We ran DFT (r2SCAN) on SnO2 (tin dioxide) (Ama2, No. 40) (remark: doubtful) and found that its hole mass (harmonic mean over directions) is 2.647 m_e.